Crystal & Symmetry & System & Functional & Result \\
\hline
PdZrMoSe$_{6}$ & Cm, #8 & neutral boron interstitial defect (B$_{\mathrm{i}}$), 27-atom supercell & r2SCAN+SOC & density of states N(E) averaged over approximately E$_{F}$ ± 0.4 eV 0.286 states/eV per atom \\
YCuZn & P-62m & (10-10) surface, 18.3 Å film & vdW-DF2 & computed VBM–CBM gap 0.00 eV \\